Simulation summary

an unsupported 5-cation-layer Hf0.5Zr0.5O2 (111) slab cleaved from the monoclinic P21/c phase (Hf and Zr in alternate planes, with 1 × (O replaced by 2 F) on each face per 49 Å² cell) was studied in r2SCAN+rVV10 (remark: not checked against measurements), where its surface stress along the cell's 7.29 Å edge (positive if tensile) equals 4.12 N/m, its surface stress perpendicular to the cell's 7.29 Å edge (positive if tensile) equals 2.35 N/m and its magnitude of the shear surface stress along the cell's 7.29 Å edge equals 0.79 N/m.